Al8Fe4Th [I4/mmm] was studied in r2SCAN, where its average volume per atom equals 15.1 Å^3/atom.